Relaxed structures from a DFT study of Cd on Ga's site next to O on P's site in GaP (F-43m)

They can include metastable forms, forms that only their symmetry keeps from distorting, and reference structures, such as a clean host or a free molecule. Many lattices were held, and may come from another functional. Learned potentials proposed many of the starting structures, and made any amorphous part.

A supercell with the defect (1 Cd, 107 Ga, 1 O and 107 P atoms), relaxed in r2SCAN:
216
Lattice="0 0 16.3558 0 16.3559 0 -16.3559 0 0" pbc="T T T"
Ga -10.909 0 0
Ga -5.45 0.001 -0.001
Ga -13.634 2.722 0.018
Ga -8.175 2.724 0.002
Ga 0 5.447 0
Ga -10.895 5.461 0.003
Ga -5.464 5.462 0.001
Ga -13.632 8.18 0.002
Ga -8.167 8.189 0.003
Ga -2.724 8.176 0.002
Ga -10.894 10.893 0.001
Ga -5.431 10.925 -0.001
Ga 0 10.906 0
Ga -8.18 13.632 0.002
Cd -0.062 16.297 0.058
Ga -2.636 13.721 0.177
P -4.017 1.293 1.349
P -15.063 12.339 1.349
P -14.948 1.407 1.449
P -9.542 1.362 1.363
P -12.257 4.099 1.363
P -6.789 4.063 1.367
P -1.361 4.08 1.361
P -14.994 6.814 1.363
P -9.531 6.826 1.367
P -4.089 6.815 1.364
P -1.365 9.542 1.365
P -12.294 9.567 1.367
P -6.798 9.558 1.365
P -9.541 12.267 1.364
P -4.066 12.289 1.391
P -12.275 14.995 1.361
P -6.814 14.991 1.365
O -1.555 14.8 1.556
Ga -0.176 13.72 2.636
Ga -2.636 16.179 2.635
Ga -13.61 0.024 2.742
Ga -16.332 2.746 2.743
Ga -10.905 2.726 2.727
Ga -5.406 2.679 2.721
Ga -8.166 5.439 2.725
Ga -2.718 5.447 2.718
Ga -13.63 5.451 2.727
Ga -10.916 8.189 2.725
Ga -5.453 8.176 2.725
Ga -0.002 8.176 2.724
Ga -8.18 10.903 2.725
Ga -2.737 10.886 2.737
Ga -13.677 10.95 2.721
Ga -10.909 13.638 2.718
Ga -5.47 13.619 2.737
Ga -8.18 16.353 2.724
P -1.35 1.292 4.016
P -15.063 15.007 4.017
P -12.245 1.363 4.114
P -6.806 1.355 4.081
P -14.993 4.111 4.114
P -9.537 4.087 4.088
P -4.078 4.076 4.078
P -12.269 6.819 4.088
P -6.812 6.81 4.087
P -1.365 6.814 4.089
P -15 9.55 4.081
P -9.545 9.544 4.088
P -4.097 9.532 4.098
P -12.28 12.278 4.078
P -6.824 12.258 4.097
P -1.391 12.289 4.067
P -9.541 14.991 4.089
P -4.066 14.964 4.067
Ga -5.432 0.001 5.431
Ga 0 0 5.45
Ga -8.172 2.723 5.448
Ga -2.721 2.679 5.405
Ga -5.446 5.443 5.446
Ga -13.632 8.184 5.448
Ga -8.18 8.176 5.45
Ga -10.913 10.91 5.446
Ga 0.001 10.924 5.432
Ga -13.677 13.635 5.406
Ga -10.894 -0.001 5.463
Ga -13.628 2.728 5.453
Ga -10.903 5.453 5.45
Ga -0.002 5.461 5.463
Ga -2.725 8.175 5.453
Ga -5.457 10.899 5.457
Ga -8.18 13.631 5.452
Ga -2.737 13.619 5.47
P -14.995 1.361 6.812
P -9.532 1.361 6.818
P -4.081 1.355 6.805
P -12.265 4.091 6.816
P -6.812 4.087 6.812
P -1.367 4.062 6.789
P -14.994 6.824 6.818
P -9.541 6.814 6.814
P -4.088 6.81 6.812
P -12.269 9.544 6.812
P -6.818 9.537 6.818
P -1.365 9.558 6.798
P -15 12.275 6.806
P -9.545 12.268 6.812
P -4.097 12.258 6.824
P -12.294 14.989 6.788
P -6.798 14.991 6.798
P -1.365 14.991 6.814
Ga -10.902 2.725 8.178
Ga -5.448 2.723 8.172
Ga -0.002 2.724 8.175
Ga -2.725 5.439 8.166
Ga -13.63 5.453 8.178
Ga -8.177 5.451 8.177
Ga -10.905 8.179 8.177
Ga -5.45 8.176 8.18
Ga -0.003 8.188 8.167
Ga -13.632 10.908 8.172
Ga -8.18 10.906 8.18
Ga -2.725 10.903 8.18
Ga -10.916 13.631 8.166
Ga -5.453 13.631 8.18
Ga -0.002 13.632 8.18
Ga -13.632 16.353 8.175
Ga -8.167 16.353 8.167
Ga -2.724 16.354 8.18
P -12.267 1.361 9.538
P -6.818 1.362 9.531
P -1.363 1.362 9.542
P -14.995 4.089 9.538
P -9.541 4.089 9.54
P -4.088 4.087 9.537
P -12.267 6.815 9.54
P -6.815 6.815 9.541
P -1.368 6.825 9.53
P -14.994 9.538 9.531
P -9.541 9.541 9.541
P -4.088 9.544 9.546
P -12.269 12.267 9.537
P -6.812 12.268 9.545
P -1.364 12.267 9.541
P -14.994 14.993 9.542
P -9.53 14.988 9.53
P -4.089 14.991 9.541
Ga -5.464 -0.001 10.894
Ga 0 0 10.909
Ga -13.635 2.721 10.908
Ga -8.178 2.726 10.902
Ga -2.727 2.726 10.905
Ga -10.905 5.451 10.905
Ga -5.45 5.453 10.903
Ga -0.003 5.461 10.895
Ga -13.63 8.178 10.902
Ga -8.178 8.179 10.904
Ga -2.724 8.19 10.916
Ga -10.903 10.906 10.903
Ga -5.446 10.91 10.913
Ga -0.002 10.892 10.894
Ga -13.63 13.629 10.905
Ga -8.166 13.631 10.917
Ga -2.718 13.638 10.909
Ga -10.895 16.353 10.895
P -4.114 1.363 12.245
P -14.993 12.242 12.245
P -14.996 1.36 12.275
P -9.538 1.361 12.266
P -12.268 4.088 12.267
P -6.817 4.091 12.265
P -1.363 4.099 12.257
P -14.995 6.818 12.267
P -9.541 6.815 12.266
P -4.088 6.819 12.269
P -12.265 9.539 12.265
P -6.812 9.544 12.269
P -1.367 9.567 12.294
P -9.537 12.268 12.269
P -4.078 12.278 12.28
P -12.257 14.993 12.257
P -6.789 14.989 12.293
P -1.361 14.995 12.276
Ga -2.743 0.024 13.609
Ga -10.908 2.721 13.634
Ga -5.454 2.728 13.627
Ga -0.017 2.722 13.633
Ga -13.635 5.448 13.635
Ga -8.178 5.454 13.63
Ga -2.727 5.451 13.63
Ga -10.902 8.178 13.63
Ga -5.448 8.184 13.632
Ga -0.002 8.18 13.632
Ga -13.628 10.902 13.628
Ga -8.172 10.908 13.632
Ga -16.331 13.613 13.61
Ga -10.905 13.629 13.63
Ga -13.634 16.338 13.633
Ga -8.176 16.354 13.632
Ga -2.721 10.951 13.677
Ga -5.406 13.635 13.677
P -1.45 1.409 14.946
P -14.948 14.907 14.948
P -12.276 1.36 14.995
P -6.812 1.362 14.994
P -14.996 4.081 14.996
P -9.538 4.089 14.995
P -4.114 4.111 14.992
P -12.267 6.818 14.995
P -6.818 6.825 14.994
P -1.363 6.814 14.994
P -14.994 9.544 14.994
P -9.531 9.538 14.994
P -4.081 9.55 15
P -12.245 12.242 14.993
P -6.806 12.275 15
P -9.542 14.993 14.994
P -1.349 12.339 15.063
P -4.017 15.007 15.063
Ga -2.743 2.746 16.331
Ga -13.61 13.614 16.332
